Simulation summary

HSE predicts that vanadium on W's site in free-standing monolayer WS2 (2H) under 2% biaxial compression (remark: a hybrid suits the metal reservoir poorly; not checked against measurements) has an E_f (q = 0) relative to bcc V and bcc W of 0.06 eV. RPBE//r2SCAN+rVV10 predicts that the ligand transfer F* + Hacac → acac* + HF, which hands acac to a top Ga atom (originally bonded to 5 F) on fivefold site of GaF₃(011̄2) (2.01 nm² supercell) (remark: not checked against measurements) has an E_ads of the reactant prior to reaction (more negative = stronger binding) of -0.79 eV, a net reaction energy including product desorption, relative to the separated reactants of -0.01 eV and a ΔE (separated reactants → separated products, most stable surface structure found) of -0.17 eV. ωB97X-D3(BJ) predicts that gaseous [(InF3)2]⁺ (doublet, rearranged, cation of: indium trifluoride dimer) has an indium–indium distance of 2.927 Å and a minimum internuclear distance r_min(In–F) of 1.873 Å. B3LYP-D4/C-PCM with no outer waters predicts that aqueous [Zr(CHO2)(OH)3(H2O)2] (distorted octahedral, singlet, ligand bound by 1 carboxyl O; ligand, in any protonation state: formate) has a largest harmonic vibrational wave number ν̃ of 3851 cm⁻¹. r2SCAN ΔSCF gives an In atom (with a share of the trapped electrons; neighbours O at 2.18, 2.19, 2.22, 2.25 and 2.48 Å; nearest metal In at 2.94 Å; 2.75 Å from the defect) at interstitial H (charge -1; as a hydroxyl; nearest metals Zn at 2.3 Å, Ga at 2.4 Å, Zn at 2.6 Å, Ga at 2.7 Å and Zn at 2.7 Å) in amorphous InGaZnO₄ (a-InGaZnO₄) (remark: not checked against measurements; a learned potential made the glass; the structure isn't a minimum in HSE06; it may ionize in a larger cell; metals trap two of the electrons, and in HSE06 such forms are almost never as stable as charge +1; includes a lasting rearrangement of the glass; without the cell's charged background, about 0.2 eV higher per unit of positive charge) a XPS chemical shift ΔEb of the In 3d level relative to its mean in the defect-free film of -0.61 eV. HSE06-D3//r2SCAN+rVV10 predicts that NMe3 adsorbed on amorphous Si2N2O with 1.7 NH2, 3.4 OH and 3.4 NH per nm² (molecularly adsorbed at 0.85 per nm²) (remark: not checked against measurements; one small patch, and a learned potential made the glass; the surface is metastable, as it has a lower form) has an adsorption energy (negative if bound) of -0.64 eV. PBE0-D3(BJ) gives the gas-phase reaction Al(dmap)Cl2 → Al(dmap)Cl + Cl (dmap: 1-dimethylamino-2-propoxide) (remark: not checked against measurements) an enthalpy change for the reaction at 298 K of 513.7 kJ mol⁻¹ and a reaction entropy ΔS at T = 298 K and p = 1 bar of 139 J/(mol K). PBE0-D3(BJ)/SMD//B3LYP-D4 predicts that the breaking of the Si-N bond of the SiN_x model cluster Si(NHSiH₃)F₂-NHSiH₃ by the HF/H₃O⁺ pair in water (associative reaction path, 1 M etchant as a preformed complex, 3 added explicit waters) (remark: this method missed its lab check) has a Gibbs free energy of the reactant complex relative to the separated reactants at 25 °C of 27.3 kJ mol⁻¹, a ΔG for forming the first intermediate, an adduct, from the separate reactants at 25 °C of 39.1 kJ mol⁻¹, a ΔG(IM2) relative to isolated reactants (adduct, T = 25 °C) of -4.7 kJ mol⁻¹, a Gibbs free energy change at 25 °C from the isolated reactants to the third transition state (transfer of hydrogen) of 11.1 kJ mol⁻¹, a Gibbs energy of the third reaction intermediate (adduct) minus the summed Gibbs energies of the individual reactants at 25 °C of -4.0 kJ mol⁻¹ and a relative Gibbs energy of intermediate 4 (adduct, 25 °C, separated reactants taken as zero) of -58.5 kJ mol⁻¹. B3LYP-D4/C-PCM gives the F⁻-assisted Si–O hydrolysis step in the aqueous etching of SiO₂ (modeled by the SiF₃-OSiH₃ cluster) (with 3 extra explicit water molecules and 1 M etchant, via an associative route) (remark: this method missed its lab check) a G(top) − G(bottom) at 25 °C for the two points that set the ωB97M-V barrier of 46.8 kJ mol⁻¹. r2SCAN on HSE06 geometries gives substitutional iridium (IrSi) in diamond cubic Si (charge 0, spin 1/2, about C3v symmetry, nucleus: Si with 4 Si at 2.35 to 2.36 Å, 5.86 Å from the atom with the most spin, mean of 3 alike) a Voronoi atomic spin population ρ of 0.025 electrons. r2SCAN+rVV10 gives the reaction [C5HF6O2]* + Mo(CO)6 → [C5HF6O2]Mo(CO)5* + CO at a full inhibitor layer of hexafluoroacetylacetone (enol) (bound by Hhfac + NH2* → C5HO2F6* + NH3; 1.7 per nm²), less one molecule per cell, on amorphous Si₃N₄ with 4.3 NH₂ and 4.3 NH per 100 Å² of surface (surface cell area 1.16 nm²) (remark: one patch of a glass that a learned potential made; the slab has a lower form) an atoms-in-molecules (AIM) charge of the reacting O atom at the transition state of -1.19 e, an atoms-in-molecules (AIM) charge of the reacting Mo atom at the transition state of 1.44 e and an atoms-in-molecules (AIM) charge of the reacting C atom at the transition state of 1.17 e. optB88-vdW//rev-vdW-DF2 gives the dissociation of adsorbed SiH₂CH₂CHCH₂ into adsorbed SiHCH₂CHCH₂ and H on the Ni/Si-terminated NiSi(111) surface (remark: the same calculation in rev-vdW-DF2 missed its lab check; the barrier may be too low, as DFT didn't follow the whole path) an activation energy (Ea) relative to the adsorbed reactant state of 0.55 eV. BEEF-vdW on rescaled rev-vdW-DF2 geometries predicts that Ti substituting for one Si atom at a depth of 4.1 Å in Si-terminated NbSi₂(101̄2) (remark: the same calculation in rev-vdW-DF2 missed its lab check on pure metals) has a Ti_Si defect formation energy with chemical potentials from solid Ti and solid Si of 1.00 eV. r²SCAN predicts that an O atom (bonded to 3 In and 1 Zn; 3.06 Å from the defect) at an O vacancy holding two H (charge 0; as two H on metals; the missing O was bonded to 4 In; nearest metals In at 2.1 Å, In at 2.2 Å, In at 2.3 Å, In at 2.3 Å and In at 3.4 Å) in a-InGaZnO (In:Ga:Zn = 10:1:1) (remark: such values missed their lab check; a learned potential made the glass) has a ¹⁷O quadrupole coupling C_Q (eQV_zz/h) of 2.54 MHz and a η (EFG) of 0.36. ωB97X-D3(BJ) predicts that the gas-phase oxidative addition RhCp + CH3CH2I → Rh(C2H5)CpI has a first reactant's Hirshfeld charge on rhodium of 0.23 e, a C–I bond length (reacting bond, second reactant) of 2.13 Å, a C–I Mayer bond order in the second reactant (reacting bond) of 1.03 and a Hirshfeld charge of the reacting C atom in the second reactant of -0.08 e. rev-vdW-DF2 predicts that SiCl₃_ad on the CoSi(100) facet terminated by both Co and Si and already bearing O adatoms at an areal density of 7.7 nm⁻² (supercell area of 1.17 nm²) (remark: the surface itself rearranges; the layer rearranges into a lower form than its reference; the layer has a lower arrangement that the search missed) has a Bader charge on the adsorbate (net) of -0.07 e, an adsorption-induced work function change of 0.31 eV and an ω_max of the adsorbate (harmonic) of 526 cm⁻¹. r2SCAN+rVV10 gives the reaction O-H* + Ru(EtCp)2 → O-Ru(EtCp)* + EtCpH (first ligand exchange) on hydroxylated monoclinic HfO2(-111), with 2.3 terminal OH and 2.3 bridging OH per nm² (1.31 nm² cell) (remark: the reference surface relaxed to a lower form) a Ru-O bond length of the newly formed bond in the product of 1.88 Å. r2SCAN+rVV10 gives Y on the Zr sublattice at the 180° domain boundary on (100) in polar orthorhombic ZrO₂ (Pca2_1, No. 29) (with the tetragonal pattern reversed and the polar layers in register, charge -1, defect at (0, 0, 0) of the non-polar parent's cell, one defect per 51 Å² of wall, wall moving with oxygen crossing the cation plane) (remark: not checked against measurements) a clean-wall barrier for an equal wall area of 0.077 eV. r2SCAN+rVV10 gives non-polar orthorhombic (Pbcn) HfO2 with uncompensated vacancies on 1.56% of the O sites (Hf₃₂O₆₃ cell, energetically most favorable orientation of this phase when held to the polar phase's (001) plane at -2% equibiaxial strain) (remark: not checked against measurements) an energy difference from the polar Pca2_1 film, E − E_film(Pca2_1) of 46.2 meV per formula unit. ωB97M-V//ωB97X-D3(BJ) gives the gas-phase oxidative addition of CH₃CH₂I to W(CO)₅ to form W(C₂H₅)I(CO)₅ a κ_Eckart (highest TS, 100 °C) of 1.1, a κ_Eckart (highest TS, 200 °C) of 1.1, a κ_Eckart (highest TS, 300 °C) of 1 and a κ_Eckart (highest TS, 400 °C) of 1. r²SCAN gives an O atom (bonded to 2 In and 2 Zn; 3.80 Å from the defect) at interstitial H (charge -1; as a hydroxyl; nearest metals Zn at 2.5 Å, Zn at 2.6 Å, In at 2.6 Å, In at 2.6 Å and In at 2.8 Å) in In-Zn-O in the amorphous phase (In:Zn at. ratio 2:1) (remark: such values missed their lab check; a learned potential made the glass; it may ionize in a larger cell; metals trap two of the electrons, and in HSE06 such forms are almost never as stable as charge +1; includes a lasting rearrangement of the glass) a ¹⁷O quadrupole coupling C_Q (eQV_zz/h) of -2.92 MHz and a η (EFG) of 0.77. GGA-PBEsol predicts that rutile TiO2 with 1 Sc for Ti and 1 F for O in 16 formula units (lowest arrangement found, stress-free, space group Cm, the ideal rutile cell's axes a ≤ b, single domain at 0 K and fixed strain) (remark: the same calculation in r2SCAN+rVV10 missed its lab check; a very soft mode makes the permittivity uncertain along one axis; functionals disagree on how polar it is; the cell is polar, so this may be a frozen ferroelectric's response; undoped rutile TiO2 comes out much too soft) has an orientationally averaged static dielectric constant of 630, an εa(0) of 610, a static dielectric constant along b of 610 and a static permittivity εc of 690. PBE0-D3(BJ)//ωB97X-D3(BJ) predicts that the gas-phase dissociative electron attachment e⁻ + IrCp(CO)(PF3) → Ir(CO)(PF3)⁻ + Cp (remark: not checked against measurements) has a thermochemical threshold at 0 K of 2.11 eV. r²SCAN predicts that Al [Fm-3m] (in compression along [111], other stresses relaxed) has an effective elastic modulus of the slowest sound wave at a compressive strain of 8% of 30.2 GPa and an effective elastic modulus of the slowest sound wave at a compressive strain of 12% of 16.1 GPa. scalar-relativistic LDA predicts that an isolated pair of neutral Ar and Hf atoms (lowest electronic state found, relative to the separate atoms) (remark: not checked against measurements) has an interatomic potential at 0.3 Å of 7521.0 eV, an interatomic potential at 0.35 Å of 5015.3 eV, an interatomic potential at 0.4 Å of 3462.9 eV, an interatomic potential at 0.45 Å of 2430.4 eV, an interatomic potential at 0.5 Å of 1735.2 eV and an interatomic potential at 0.6 Å of 946.7 eV. harmonic transition-state theory on rev-vdW-DF2 predicts that the reaction Al(CH3CH(CH2)CH3)(Cp)* → Al(CH3CH(CH2)CH3)* + (Cp)* on Al-terminated θ-CuAl2(001) (remark: this method missed its lab check on barriers; a bond is so stretched that an adsorbate may be little more than its pieces; the path may not begin at the reactant's pose; no saddle was found on the path) has a log10(kf/s⁻¹) at 200 °C of 13.0, a log10(kf/s⁻¹) at 300 °C of 13.1 and a log10(kf/s⁻¹) at 400 °C of 13.1. ωB97X-D3(BJ) gives gaseous In(OAc)⁻ (doublet, anion of: (acetato)indium) a zero point energy (ZPE) of 1.361 eV, a lowest harmonic frequency of 36 cm⁻¹ and a highest ν_harm of 3160 cm⁻¹. RPBE//r2SCAN+rVV10 predicts that the reaction H(g) + H* → H2(g) (abstraction by a radical) at a surface Si atom on H-passivated Si(001)-(2×1) with one Ge atom immediately below the reaction site (2.36 nm² supercell) (remark: not checked against measurements) has an overall reaction energy, from separated reactants to separated products of -1.22 eV, a reaction energy from separated reactants to adsorbed products, before desorption of -1.22 eV and a desorption energy E_des (gaseous product) of 0.00 eV. ωB97M-V//r2SCAN+rVV10 predicts that MoO2Br2 adsorbed on a full inhibitor layer of acetic acid (bound by AcOH + OH* → C2H3O2* + H2O; 3.4 per nm²) on OH-terminated amorphous SiO₂ (4.1 OH nm⁻²) (surface cell area 1.45 nm²) (remark: not checked against measurements; one patch of a glass that a learned potential made; the slab has a lower form) has an energy of molecular adsorption, with negative values meaning bound of -0.96 eV. PBEsol + Kubo-Greenwood gives randomly distributed N interstitials in Rh [Fm3̄m] (5.8 defects per 100 lattice sites, static lattice, directionally averaged) (remark: not checked against measurements) a residual (zero-temperature) resistivity of 12.4 uOhm cm and a residual resistivity per unit defect concentration of 2.1 μΩ cm per % of sites. HSE06 on r2SCAN geometries predicts that an In atom (bonded to 5 O at 2.12 to 2.26 Å) in In-Ga-O in the amorphous phase (In:Ga at. ratio 1:1) (pristine structure from quench run 4) (remark: such values missed their lab check, which had only other elements; a learned potential made the glass) has a C_Q(¹¹⁵In) of 274 MHz. TASK on r2SCAN geometries predicts that the F-43m GaAs host with germanium incorporated at 3.7% of the arsenic lattice positions (8.1×10²⁰ cm⁻³) (neutral dopants in a periodic supercell, undoped r2SCAN lattice parameters, without SOC) (remark: not checked against measurements) has a free-hole-to-acceptor ratio p/NA of 1.